Calculated properties

Calculations on benzotriazole adsorbed on TiN(111), with a full layer of O in the places of the next N, and H on one O in three (undissociated, 1.08 molecules/nm²) with r2SCAN+rVV10 (remark: an idealized termination) yield an adsorbate net charge from Bader analysis of 0.04 e and a work function change upon adsorption of 0.11 eV.
Calculations on Co(CO)2(NO) adsorbed on the Co(0001) surface with rev-vdW-DF2 (remark: some starts fell apart, so it may be short-lived) yield a q_ads (Bader) of -0.52 e, a change in work function due to adsorption of one adsorbate per 0.85 nm² of 0.33 eV and a top harmonic vibrational frequency of the adsorbed species of 1845 cm-1.
With rev-vdW-DF2, we obtain for adsorbed CH3C(CH2)NCHC on Si-terminated NiSi2(111) a q_ads (Bader) of -1.77 e, a change in work function due to adsorption of one adsorbate per 1.15 nm² of -0.94 eV and a top harmonic vibrational frequency of the adsorbed species of 3043 cm-1.
Calculations on GaMe3 adsorbed on Si0.5Ge0.5(100)-(2×1), with one H on each dimer atom (undissociated, 0.82 molecules/nm²) with r2SCAN+rVV10 (remark: one random arrangement of the alloy; at best metastable, as a reacted form is lower in r2SCAN+rVV10) yield an adsorbate net charge from Bader analysis of -0.06 e and an adsorption-induced vacuum level shift of 0.16 eV.
With r2SCAN+rVV10, we obtain for CH4 adsorbed on the fluorinated m-HfO2(-111) surface with a surface F density of 18.3 nm⁻² (undissociated, 0.76 molecules/nm²) (remark: the surface is metastable, as it has a lower form) an adsorbate net charge from Bader analysis of 0.02 e and an adsorption-induced vacuum level shift of -0.11 eV.
Calculations on N(CH3)2 adsorbed on Si-terminated tetragonal MoSi2(112) precovered with 1.6 N(CH3)2 per nm² (1.24 nm² cell) with rev-vdW-DF2 yield a q_ads (Bader) of -0.73 e, an adsorption-induced work function change of -0.11 eV and a top harmonic vibrational frequency of the adsorbed species of 2999 cm-1.
With rev-vdW-DF2, we obtain for Al-terminated RuAl(100) slab with adsorbed cyclo[CCCCHCH] a q_ads (Bader) of -2.77 e, a change in work function due to adsorption of one adsorbate per 1.07 nm² of 0.72 eV and a top harmonic vibrational frequency of the adsorbed species of 3074 cm-1.
Calculations on CF3CH2OH adsorbed on hydroxylated α-Al2O3(0001), with 15.3 bridging OH per nm² (coverage 0.73 per nm², intact) with r2SCAN+rVV10 yield an adsorbate net charge from Bader analysis of -0.06 e and an adsorption-induced vacuum level shift of 0.49 eV.
With rev-vdW-DF2, we obtain for CH3NCH2CH2N adsorbed on NiAl(110) exposing both Al and Ni atoms a q_ads (Bader) of -1.99 e, a change in work function due to adsorption of one adsorbate per 0.94 nm² of -0.81 eV and a top harmonic vibrational frequency of the adsorbed species of 2943 cm-1.
Calculations on SiH2N(C(CH3)(NCH3))(CH3) adsorbed on Ru(10-15) with rev-vdW-DF2 (remark: some starts fell apart, so it may be short-lived) yield a q_ads (Bader) of -0.28 e, a change in work function due to adsorption of one adsorbate per 1.35 nm² of -0.69 eV and a top harmonic vibrational frequency of the adsorbed species of 3028 cm-1.
Calculations on CHCHCHO adsorbed on the Cu(111) surface with rev-vdW-DF2 yield a q_ads (Bader) of -0.66 e, a change in work function due to adsorption of one adsorbate per 0.9 nm² of -0.61 eV and a top harmonic vibrational frequency of the adsorbed species of 3029 cm-1.
Calculations on an Al(CH3)2ClI adsorbate on γ-phase TiAl(110) with Al termination with rev-vdW-DF2 yield a q_ads (Bader) of -0.87 e, a change in work function due to adsorption of one adsorbate per 1.37 nm² of 0.31 eV and a top harmonic vibrational frequency of the adsorbed species of 3016 cm-1.
With r2SCAN+rVV10, we obtain for XeF2 on substrate-free graphene (undissociated, 0.77 molecules/nm²) an adsorbate net charge from Bader analysis of -0.01 e and a work function change upon adsorption of 0.10 eV.
With r2SCAN+rVV10, we obtain for HF adsorbed at the bare (100) facet of TaC (undissociated, 0.78 molecules/nm²) (remark: at best metastable, as a reacted form is lower in r2SCAN+rVV10) an adsorbate net charge from Bader analysis of -0.09 e and a work function change upon adsorption of 0.11 eV.
Calculations on CH3N(CH3)CH2CHN(CH3)CH3 adsorbed on the Ni(111) surface with rev-vdW-DF2 yield a q_ads (Bader) of -0.08 e, a change in work function due to adsorption of one adsorbate per 0.85 nm² of -1.99 eV and a top harmonic vibrational frequency of the adsorbed species of 3020 cm-1.
Calculations on HfI4/α-quartz SiO2(0001), geminal silanol density 9.7 nm⁻² (undissociated, 0.70 molecules/nm²) with r2SCAN+rVV10 yield an adsorbate net charge from Bader analysis of 0.07 e and an adsorption-induced vacuum level shift of 0.43 eV.